DFT results

Sr2Pd3P3 (#71), hole transport
functional: r²SCAN with spin–orbit coupling
remark: The undoped crystal's own electrons and holes change the coefficient by 10 μV/K or more up to 10²¹ per cm³ at 300 K, up to 10²¹ at 600 K and up to 10²¹ at 900 K, and the second set's often at heavier doping and lower temperature too. Those values, of which some even have their sign reversed, hang on the overlap, and on giving electrons and holes the same relaxation time. r2SCAN can close a real gap
Seebeck coefficient α for a doping density of 1e+21/cm³ at 900 K: -3 μV K⁻¹

Fe5As (#12)
functional: r²SCAN with spin–orbit coupling
anisotropy constant K: 0.026 MJ/m³
MCA energy: 0.0024 meV per magnetic atom

α-NaFeO2-type SrHfN2, interstitial N
functional: DFT-HSE06
remark: further charges may be stable
(+2/+1) defect level above the top of the valence band: 0.14 eV
(+2/+1) defect level below the bottom of the conduction band: 1.05 eV
(+1/−1) defect level above the top of the valence band: 0.83 eV
(+1/−1) defect level below the bottom of the conduction band: 0.36 eV

Pt4GaSb (P4/mmm)
functional: DFT-r2SCAN
principal component of the electric field gradient at the platinum site: 17.7 ×10²¹ V/m²
asymmetry parameter η of the Pt EFG tensor: 0.42

Rb2NpCl2F4 (#12)
functional: r²SCAN+rVV10 shifted to the HSE06 gap
direct absorption edge (α = 10 μm⁻¹): 7.44 eV

K2B2S7 (#15)
functional: DFT-r2SCAN
polaron mass for electrons: 2.4 m_0
polaron-renormalized hole effective mass: 7.0 m_0

Ba2MgAl (#63)
functional: DFT-r2SCAN
principal component of the electric field gradient at the barium site: 4.27 ×10²¹ V/m²
asymmetry parameter η of the Ba EFG tensor: 0.31
magnitude of C_Q(Ba): 24.4 MHz
highest pure quadrupole resonance frequency of barium: 12.4 MHz
principal component of the electric field gradient at the magnesium site: -1.88 ×10²¹ V/m²
asymmetry parameter η of the Mg EFG tensor: 0.52

Ca4AuZn2 (#139), recoil-free γ-ray resonance absorption by gold-197
functional: DFT-r2SCAN
Au quadrupole splitting: 1.75 mm/s
principal component of the electric field gradient at the gold site: 16.5 ×10²¹ V/m²
asymmetry parameter η of the Au EFG tensor: 0.00

Ag6SbAsS6 (R3)
functional: DFT-r2SCAN
Ag RMS displacement per axis at 0 K: 0.064 angstrom
Sb RMS displacement per axis at 0 K: 0.044 angstrom
As RMS displacement per axis at 0 K: 0.048 angstrom
S RMS displacement per axis at 0 K: 0.058 angstrom

MnAlSi (#107), As incorporated on the Si sublattice, defect formation energy minimized over growth conditions
functional: r²SCAN with HSE06 band edges
remark: further charges may be stable
defect formation energy ΔH_D,q (q = +1, E_F = E_V): 0.76 eV

ZnC4O4·2H2O (#15), hole transport
functional: HSE06 with spin–orbit coupling
remark: The holes are so heavy that they may hop rather than move in bands, which the calculation assumes
Seebeck coefficient α for a doping density of 1e+18/cm³ at 900 K: 836 μV K⁻¹
Seebeck coefficient α for a doping density of 1e+19/cm³ at 900 K: 638 μV K⁻¹
Seebeck coefficient α for a doping density of 1e+20/cm³ at 900 K: 440 μV K⁻¹
Seebeck coefficient α for a doping density of 1e+21/cm³ at 900 K: 242 μV K⁻¹

ZnBeTe2 (#31), Mn incorporated on the Zn sublattice, defect formation energy minimized over growth conditions
functional: r²SCAN+rVV10 with HSE06 band edges
defect formation energy ΔH_D,q (q = 0, E_F = E_V): 0.26 eV

Pnma BiF3 (010)/F-43m GaN (100) junction
functional: r²SCAN+rVV10 with HSE06 band edges
remark: this method missed its lab check
ΔE_c (BiF3 relative to GaN): 0.71 eV

WCo3 (#139)
functional: r²SCAN with spin–orbit coupling
W orbital magnetic moment (spin quantization axis along c): 0.041 μ_B
m_L(W) with spins along the a direction: 0.015 μ_B

CaMo2O2(PO4)2 (#15)
functional: r²SCAN+U shifted to the HSE06 gap
direct absorption coefficient at 589 nm: 31 per μm

Ca8NiZn2 (#12)
functional: DFT-r2SCAN
magnitude of C_Q(Zn): 4.53 MHz
highest pure quadrupole resonance frequency of zinc: 1.32 MHz

R-3m TlBiS2 (0001)/F-43m CdS (111)A junction
functional: r²SCAN+rVV10 with HSE06 band edges
remark: this method missed its lab check
ΔE_c (TlBiS2 relative to CdS): -0.87 eV

Ca2Ag2Au (#12), recoil-free γ-ray resonance absorption by gold-197
functional: DFT-r2SCAN
Au quadrupole splitting: -1.71 mm/s
principal component of the electric field gradient at the gold site: -14.7 ×10²¹ V/m²
asymmetry parameter η of the Au EFG tensor: 0.78

wurtzite HgTe
functional: r²SCAN+rVV10
principal component of the electric field gradient at the mercury site: 0.28 ×10²¹ V/m²
asymmetry parameter η of the Hg EFG tensor: 0.00
magnitude of C_Q(Hg): 2.62 MHz
highest pure quadrupole resonance frequency of mercury: 1.31 MHz

RuIrSb6 (#12)
functional: r²SCAN+rVV10
principal component of the electric field gradient at the iridium site: 6.58 ×10²¹ V/m²
asymmetry parameter η of the Ir EFG tensor: 0.19

Hf2ON2 (P1), Nb on Hf's site, site 1a at 0.51 0.0 0.49
functional: r²SCAN with HSE06 band edges
classical barrier for nonradiative hole capture in charge state 0: 1.77 eV

MgAu2(SO4)4 (#43), recoil-free γ-ray resonance absorption by gold-197
functional: DFT-r2SCAN
Au quadrupole splitting: -0.67 mm/s
principal component of the electric field gradient at the gold site: -5.68 ×10²¹ V/m²
asymmetry parameter η of the Au EFG tensor: 0.82

Sc2Rh5Ir (Pbam)
functional: DFT-r2SCAN
magnitude of C_Q(Ir): 214 MHz
highest pure quadrupole resonance frequency of iridium: 107 MHz

botallackite (Cu2(OH)3Cl), T/K = 300
functional: r²SCAN+rVV10
intragranular κ_lat along the a axis (grain size 100 nm): 3.3 W/(m·K)
lattice thermal conductivity along the b axis within a single 100 nm grain: 6.5 W/(m·K)
c-axis κ_ph within one 100 nm crystallite: 1.4 W/(m·K)

LiTlHgTe2 (#12)
functional: r²SCAN+rVV10
principal component of the electric field gradient at the mercury site: 42.6 ×10²¹ V/m²
asymmetry parameter η of the Hg EFG tensor: 0.23
magnitude of C_Q(Hg): 399 MHz
highest pure quadrupole resonance frequency of mercury: 201 MHz

Y4AuZn3 (#123), recoil-free γ-ray resonance absorption by gold-197
functional: DFT-r2SCAN
Au quadrupole splitting: -0.93 mm/s
principal component of the electric field gradient at the gold site: -8.75 ×10²¹ V/m²
asymmetry parameter η of the Au EFG tensor: 0.00

BiScTe3 (#160), n-type carriers
functional: r²SCAN with spin–orbit coupling
remark: The undoped crystal's own electrons and holes change the coefficient by 10 μV/K or more up to 10¹⁹ per cm³ at 300 K, up to 10¹⁹ at 600 K and up to 10²⁰ at 900 K, and the second set's often at heavier doping and lower temperature too. Those values, of which some even have their sign reversed, hang on the gap, and on giving electrons and holes the same relaxation time. r2SCAN usually makes a gap too narrow. HSE06 gives these bands a gap of 0.02 eV
maximum S²σ/τ at 900 K for abs(S) ≥ 100 μV/K: 11 ×10¹⁰ W/(m K² s)

Cu2S (P43212), electrons
functional: HSE06 with spin–orbit coupling
maximum S²σ/τ at 600 K for abs(S) ≥ 100 μV/K: 14 ×10¹⁰ W/(m K² s)

VMnPd2 (#123)
functional: r²SCAN with spin–orbit coupling
Mn orbital magnetic moment (spin quantization axis along c): 0.012 μ_B
Pd orbital magnetic moment (spin quantization axis along c): 0.012 μ_B
m_L(Mn) with spins along the a direction: 0.009 μ_B
m_L(Pd) with spins along the a direction: 0.016 μ_B

KCoNpN3 (#2)
functional: DFT-r2SCAN
E above hull: 81 meV per atom

RhPt3Sb8 (#148)
functional: DFT-r2SCAN
principal component of the electric field gradient at the platinum site: -5.79 ×10²¹ V/m²
asymmetry parameter η of the Pt EFG tensor: 0.19

RuBi4I2 (#87)
functional: r²SCAN with spin–orbit coupling
remark: The undoped crystal's own electrons and holes change the coefficient by 10 μV/K or more up to 10¹⁹ per cm³ at 600 K and up to 10²⁰ at 900 K, and the second set's often at heavier doping and lower temperature too. Those values, of which some even have their sign reversed, hang on the gap, and on giving electrons and holes the same relaxation time. r2SCAN usually makes a gap too narrow. HSE06 gives these bands a gap of 0.83 eV
intrinsic thermopower at 300 K: -586 μV K⁻¹